DFT results

BN in P6$_{3}$/mmc by r2SCAN+rVV10 shifted to the HSE06 gap -> lowest photon energy with direct absorption coefficient α$_{dir}$ ≥ 1 μm⁻¹ 5.42 eV, calculated absorption onset relative to the band gap 0.66 eV, lowest photon energy with direct absorption coefficient α$_{dir}$ ≥ 10 μm⁻¹ 5.92 eV, absorption coefficient at 589 nm from direct transitions 0.00 per μm, η$_{max}$ of an ideal 0.5 μm thick solar cell (direct transitions only) 0.0 %
C$_{4}$H$_{9}$Br$_{3}$FMnN in P2$_{1}$ by r2SCAN+rVV10 shifted to the HSE06 gap -> lowest photon energy with direct absorption coefficient α$_{dir}$ ≥ 1 μm⁻¹ 5.07 eV, calculated absorption onset relative to the band gap 0.02 eV, lowest photon energy with direct absorption coefficient α$_{dir}$ ≥ 10 μm⁻¹ 5.19 eV, absorption coefficient at 589 nm from direct transitions 0.00 per μm, η$_{max}$ of an ideal 0.5 μm thick solar cell (direct transitions only) 0.0 %
Rb2BeCl4 in P21/m by r2SCAN+rVV10 shifted to the HSE06 gap -> lowest photon energy with direct absorption coefficient α$_{dir}$ ≥ 1 μm⁻¹ 7.09 eV, calculated absorption onset relative to the band gap 0.24 eV, lowest photon energy with direct absorption coefficient α$_{dir}$ ≥ 10 μm⁻¹ 7.92 eV, absorption coefficient at 589 nm from direct transitions 0.00 per μm, η$_{max}$ of an ideal 0.5 μm thick solar cell (direct transitions only) 0.0 %
PbC$_{12}$N$_{4}$H$_{10}$Cl$_{2}$ in P$\bar{1}$ by r2SCAN+rVV10 shifted to the HSE06 gap -> lowest photon energy with direct absorption coefficient α$_{dir}$ ≥ 1 μm⁻¹ 2.95 eV, calculated absorption onset relative to the band gap 0.14 eV, lowest photon energy with direct absorption coefficient α$_{dir}$ ≥ 10 μm⁻¹ 3.63 eV, absorption coefficient at 589 nm from direct transitions 0.00 per μm, η$_{max}$ of an ideal 0.5 μm thick solar cell (direct transitions only) 4.8 %
Sr2ZnSnO5 in Cmc21 by r2SCAN shifted to the HSE06 gap -> lowest photon energy with direct absorption coefficient α$_{dir}$ ≥ 1 μm⁻¹ 3.60 eV, calculated absorption onset relative to the band gap 0.15 eV, lowest photon energy with direct absorption coefficient α$_{dir}$ ≥ 10 μm⁻¹ 5.11 eV, absorption coefficient at 589 nm from direct transitions 0.00 per μm, η$_{max}$ of an ideal 0.5 μm thick solar cell (direct transitions only) 0.9 %
FrIF6 in R-3 by r2SCAN shifted to the HSE06 gap with spin–orbit coupling -> lowest photon energy with direct absorption coefficient α$_{dir}$ ≥ 1 μm⁻¹ 4.82 eV, calculated absorption onset relative to the band gap 0.00 eV, lowest photon energy with direct absorption coefficient α$_{dir}$ ≥ 10 μm⁻¹ 4.82 eV, absorption coefficient at 589 nm from direct transitions 0.00 per μm, η$_{max}$ of an ideal 0.5 μm thick solar cell (direct transitions only) 0.0 %
Ba5Ta2O10 in Cmc21 by r2SCAN shifted to the HSE06 gap -> lowest photon energy with direct absorption coefficient α$_{dir}$ ≥ 1 μm⁻¹ 4.61 eV, calculated absorption onset relative to the band gap 0.21 eV, lowest photon energy with direct absorption coefficient α$_{dir}$ ≥ 10 μm⁻¹ 5.16 eV, absorption coefficient at 589 nm from direct transitions 0.00 per μm, η$_{max}$ of an ideal 0.5 μm thick solar cell (direct transitions only) 0.0 %
C$_{12}$H$_{22}$N$_{4}$ in P$\bar{1}$ by r2SCAN+rVV10 shifted to the HSE06 gap -> lowest photon energy with direct absorption coefficient α$_{dir}$ ≥ 1 μm⁻¹ 4.15 eV, calculated absorption onset relative to the band gap 0.00 eV, lowest photon energy with direct absorption coefficient α$_{dir}$ ≥ 10 μm⁻¹ 4.17 eV, absorption coefficient at 589 nm from direct transitions 0.00 per μm, η$_{max}$ of an ideal 0.5 μm thick solar cell (direct transitions only) 0.0 %
C10H23NO4 in P-1 by r2SCAN+rVV10 shifted to the HSE06 gap -> lowest photon energy with direct absorption coefficient α$_{dir}$ ≥ 1 μm⁻¹ 5.51 eV, calculated absorption onset relative to the band gap 0.32 eV, lowest photon energy with direct absorption coefficient α$_{dir}$ ≥ 10 μm⁻¹ 5.96 eV, absorption coefficient at 589 nm from direct transitions 0.00 per μm, η$_{max}$ of an ideal 0.5 μm thick solar cell (direct transitions only) 0.0 %
Cs$_{5}$F$_{6}$Tl in C2/m by r2SCAN shifted to the HSE06 gap with spin–orbit coupling -> lowest photon energy with direct absorption coefficient α$_{dir}$ ≥ 1 μm⁻¹ 5.77 eV, calculated absorption onset relative to the band gap 0.01 eV, lowest photon energy with direct absorption coefficient α$_{dir}$ ≥ 10 μm⁻¹ 5.77 eV, absorption coefficient at 589 nm from direct transitions 0.00 per μm, η$_{max}$ of an ideal 0.5 μm thick solar cell (direct transitions only) 0.0 %
C2H14F4N2O2V in P-1 by r2SCAN+U+rVV10 shifted to the HSE06 gap -> lowest photon energy with direct absorption coefficient α$_{dir}$ ≥ 1 μm⁻¹ 6.87 eV, calculated absorption onset relative to the band gap 2.43 eV, lowest photon energy with direct absorption coefficient α$_{dir}$ ≥ 10 μm⁻¹ 6.96 eV, absorption coefficient at 589 nm from direct transitions 0.00 per μm, η$_{max}$ of an ideal 0.5 μm thick solar cell (direct transitions only) 0.0 %
NaMg3Al6Si6O18(BO3)3(OH)4 in R3m by r2SCAN shifted to the HSE06 gap -> lowest photon energy with direct absorption coefficient α$_{dir}$ ≥ 1 μm⁻¹ 7.57 eV, calculated absorption onset relative to the band gap 0.77 eV, lowest photon energy with direct absorption coefficient α$_{dir}$ ≥ 10 μm⁻¹ 9.15 eV, absorption coefficient at 589 nm from direct transitions 0.00 per μm, η$_{max}$ of an ideal 0.5 μm thick solar cell (direct transitions only) 0.0 %